DFT results

polar orthorhombic HfO2 (space group Pca2₁) ((101) film at -2% biaxial strain, uniform polarization reversal with oxygen crossing the cation planes, through Pbcm) was studied in HSE06 on r2SCAN+rVV10 geometries (remark: not checked against measurements), where its ferroelectric switching barrier equals 173.3 meV per formula unit.
wurtzite ZnO alloyed with Mg at 16.7% of the cation sites ((0001) film at 0% biaxial strain, one quasi-random Zn40Mg8O48 cell, uniform polarization reversal through the layered hexagonal structure) was studied in DFT (LDA) (remark: not checked against measurements), where its ferroelectric switching barrier equals 239.1 meV per formula unit and its energy of the switched state relative to the initial state, with the dopant sites unchanged equals -0.1 meV per formula unit.
Within DFT (LDA), polar Pca2₁ ZrO2 with cation-site Al and anion-site F fractions of 6.25% and 3.12% respectively (stress-free, one quasi-random Zr30Al2O62F2 cell, uniform polarization reversal with the polar and spacer layers swapping roles) (remark: not checked against measurements) is found to have a ferroelectric switching barrier of 44.2 meV per formula unit, an energy of the switched state relative to the initial state, with the dopant sites unchanged of 34.1 meV per formula unit and a spontaneous polarisation along c, taken as half the switched charge of 48.3 μC/cm².
Within DFT (LDA), the polar Pca2₁ phase of ZrO2 with 6.25 cat.% Gd and compensating vacancies on 1.56% of O sites ((001) film at +3% biaxial strain, one quasi-random Zr30Gd2O63 cell, uniform polarization reversal through the tetragonal structure) (remark: not checked against measurements; the tetragonal structure is no minimum here, so the path may pass by others) is found to have a ferroelectric switching barrier of 20.2 meV per formula unit, an energy of the switched state relative to the initial state, with the dopant sites unchanged of 11.1 meV per formula unit and a spontaneous polarisation along c, taken as half the switched charge of 42.3 μC/cm².
Within DFT-r2SCAN, the polar Pca2₁ phase of ZrO2 with 3.12 cat.% Mg and compensating vacancies on 1.56% of O sites ((111) film at +3% biaxial strain, one quasi-random Zr31MgO63 cell, uniform polarization reversal with the polar and spacer layers swapping roles) (remark: not checked against measurements; the polar phase is strongly distorted) is found to have a ferroelectric switching barrier of 13.2 meV per formula unit, an energy of the switched state relative to the initial state, with the dopant sites unchanged of 9.4 meV per formula unit and a spontaneous polarisation along c, taken as half the switched charge of 34.8 μC/cm².
Within DFT-r2SCAN, polar orthorhombic (Pca21) Hf0.5Zr0.5O2 with Lu on 12.5% of the cation sites and Ta on 12.5% of the cation sites (stress-free, one quasi-random Hf12Zr12Lu4Ta4O64 cell, uniform polarization reversal with oxygen crossing the cation planes, through Pbcm) (remark: not checked against measurements) is found to have a ferroelectric switching barrier of 154.6 meV per formula unit, an energy of the switched state relative to the initial state, with the dopant sites unchanged of -0.2 meV per formula unit and a spontaneous polarisation along c, taken as half the switched charge of 68.6 μC/cm².
GaN (wurtzite, P6_3mc) ((0001) film at 0% biaxial strain, lowest unconstrained path found for polarization reversal in 48 formula units) was studied in DFT-r2SCAN (remark: not checked against measurements), where its ferroelectric switching barrier equals 121.4 meV per formula unit.
Sc,Nb-codoped polar orthorhombic ZrO2 (Pca2₁) with 3.12% Sc and 3.12% Nb on the cation sites (stress-free, one quasi-random Zr30ScNbO64 cell, lowest unconstrained path found for polarization reversal in 32 formula units) was studied in DFT-PBEsol (remark: not checked against measurements), where its ferroelectric switching barrier equals 36.7 meV per formula unit.
Within HSE06 on r2SCAN+rVV10 geometries, polar orthorhombic (Pca21) HfO2 with Al on 6.25% of the cation sites and compensating vacancies on 1.56% of the O sites, with the dopants filling adjacent cation planes in turn, normal to the polar phase's c axis (stress-free, Hf30Al2O63 cell, uniform polarization reversal with oxygen crossing the cation planes, through Pbcm) (remark: not checked against measurements) is found to have a ferroelectric switching barrier of 165.3 meV per formula unit.
polar orthorhombic (Pca21) ZrO2 with Ga on 3.12% of the cation sites and Nb on 3.12% of the cation sites (stress-free, one quasi-random Zr30GaNbO64 cell, uniform polarization reversal with oxygen crossing the cation planes, through Pbcm) was studied in DFT-r2SCAN (remark: not checked against measurements), where its ferroelectric switching barrier equals 138.7 meV per formula unit, its energy of the switched state relative to the initial state, with the dopant sites unchanged equals -1.0 meV per formula unit and its spontaneous polarisation along c, taken as half the switched charge equals 71.1 μC/cm².
Y,Mo-codoped polar orthorhombic ZrO2 (Pca2₁) with 12.5% Y and 6.25% Mo on the cation sites (stress-free, one quasi-random Zr26Y4Mo2O64 cell, uniform polarization reversal with oxygen crossing the cation planes, through Pbcm) was studied in HSE06 on r2SCAN+rVV10 geometries (remark: not checked against measurements), where its ferroelectric switching barrier equals 184.4 meV per formula unit.
Within r2SCAN+rVV10, the polar Pca2₁ phase of Hf0.5Zr0.5O2 with 3.12 cat.% Ca and compensating vacancies on 1.56% of O sites ((001) film at 0% biaxial strain, one quasi-random Zr16Hf15CaO63 cell, uniform polarization reversal with oxygen crossing the cation planes, through Pbcm) (remark: not checked against measurements) is found to have a ferroelectric switching barrier of 152.3 meV per formula unit, an energy of the switched state relative to the initial state, with the dopant sites unchanged of 0.8 meV per formula unit and a spontaneous polarisation along c, taken as half the switched charge of 66.0 μC/cm².
polar orthorhombic (Pca21) Hf0.5Zr0.5O2 with Y on 6.25% of the cation sites, Ge on 3.12% of the cation sites and compensating vacancies on 1.56% of the O sites (stress-free, one quasi-random Zr15Hf14Y2GeO63 cell, uniform polarization reversal through the tetragonal structure) was studied in DFT (LDA) (remark: not checked against measurements), where its ferroelectric switching barrier equals 38.2 meV per formula unit, its energy of the switched state relative to the initial state, with the dopant sites unchanged equals 24.5 meV per formula unit and its spontaneous polarisation along c, taken as half the switched charge equals 48.2 μC/cm².